| Crystal | System | Functional | Remark | Result |
|---|---|---|---|---|
| dehydrated amorphous SiO₂ with 1.4 free OH groups per nm² and strained, exposed Si atoms | HfCl4 adsorbed on a full inhibitor layer of (dimethylamino)trimethylsilane (bound by SiMe3(NMe2) → SiC3H9* + C2H6N*; 0.7 per nm²), supercell area 1.45 nm², p_gas = 10 Pa | transition-state theory on r2SCAN+rVV10 | not checked against measurements; one patch of a glass that a learned potential made; the slab has a lower form; with estimated vibrations | log₁₀ of the equilibrium fractional surface coverage of the undissociated molecule at 250 °C, reactions excluded -5.3 |
| bare W(110) | reaction Mo(MeCp)(CO)2(NO) → Mo(MeCp)(CO)(NO)* + CO* (Mo(MeCp)(CO)2(NO) = dicarbonyl(methylcyclopentadienyl)(nitrosyl)molybdenum) at a full inhibitor layer of butanethiol (bound by BuSH → C4H9S* + ½ H2; 6.1 per nm²), 1.48 nm² cell, gas at 10 Pa | transition-state theory on r2SCAN+rVV10 | not checked against measurements; from a constrained structure, not a true saddle; the inhibitors move aside, over an unknown barrier; the top may be a constrained point on the way into the layer; with estimated vibrations | log10 of the attempt frequency for reaction from the adsorbed state in s⁻¹ at 250 °C 9.3; log10 of the rate constant from the adsorbed state in s⁻¹ at 250 °C -38.8 |
| TiN(100) (clean surface) | reaction [C7H5O2]* + Ru(tmm)(CO)3 → [C7H5O2]Ru(tmm)(CO)2* + CO (Ru(tmm)(CO)3 = tricarbonyl(trimethylenemethane)ruthenium) at a full inhibitor layer of benzoic acid (bound by PhCOOH → C7H5O2* + ½ H2; 5.6 per nm²), less one molecule per cell,, supercell area of 1.78 nm² | rev-vdW-DF2//r2SCAN+rVV10 | not checked against measurements; from a constrained structure, not a true saddle | apparent barrier (transition state vs. separated reactants) 7.11 eV; activation energy from the adsorbed state 7.44 eV |
| β-Si₃N₄(0001) slab with coverages of 6.0 nm⁻² for Si-H and 6.0 nm⁻² for NH | reaction Si-H* + Hf(NMe2)4 → Si-NMe2* + HfH(NMe2)3 (Hf(NMe2)4 = tetrakis(dimethylamido)hafnium), supercell area of 1.50 nm² | ωB97M-V//r2SCAN+rVV10 | not checked against measurements | ΔE, separated reactants → adsorbed products -0.29 eV; reaction energy from the separated reactants to the separated products 0.14 eV; gaseous product desorption energy 0.43 eV |
| 2×1 reconstruction of Si(100) with one NH₂ and one H coadsorbed on each dimer and NH₂ at the same end of every dimer in a row | reaction N-H* + MoOCl4 → N-MoOCl3* + HCl, supercell area of 1.18 nm² | optB88-vdW//r2SCAN+rVV10 | not checked against measurements | reaction energy from the separated reactants to the separated products -0.47 eV |
| bare Cu(111) | bis(ethylcyclopentadienyl)ruthenium adsorbed on a full inhibitor layer of octylphosphonic acid (bound by OctPO3H2 → PC8H18O3* + ½ H2; 5.4 per nm²), less one molecule per cell,, 1.48 nm² cell | r2SCAN+rVV10 | not checked against measurements; the reference layer relaxed to a lower form | energy change on adsorption of the intact molecule (negative if bound) -0.51 eV |
| amorphous MoO3 with 4.1 OH per nm² (a model of molybdenum's native oxide) | reaction MoCl5 → MoCl4* + Cl* at a full inhibitor layer of butylphosphonic acid (bound by BuPO3H2 + OH* → PC4H10O3* + H2O; 3.4 per nm²), less one molecule per cell,, 1.46 nm² cell | r2SCAN+rVV10 | not checked against measurements; a product has no bond to the surface, and might desorb; a surface atom is drawn up, over an unknown barrier; its electronic state is in doubt; may be too low, as electrons probably enter the slab's coarsely sampled conduction band; one patch of a glass that a learned potential made; the reference layer relaxed to a lower form | ΔE, separated reactants → adsorbed products -0.46 eV |
| a-HfO₂ (6.7 OH nm⁻²) bearing O-Ru(dmpd)* from O-H* + Ru(dmpd)2 → O-Ru(dmpd)* + Hdmpd | reaction Ru(dmpd)* + H2 → RuH(dmpd)* + H* (with that H on an atom that held the fragment), supercell area 1.19 nm², p_gas = 10 Pa | transition-state theory on rev-vdW-DF2//r2SCAN+rVV10 | not checked against measurements; one patch of a glass that a learned potential made; the precursor's own reaction is doubtful; the product can fall back, so it assumes a further step that takes 1 s; the product is barely a minimum | lg(r_net / s⁻¹) per site, competing pathways excluded, T = 150 °C -18.8; lg(r_net / s⁻¹) per site, competing pathways excluded, T = 250 °C -17.2; lg(r_net / s⁻¹) per site, competing pathways excluded, T = 350 °C -16.2; lg(r_net / s⁻¹) per site, competing pathways excluded, T = 450 °C -15.5 |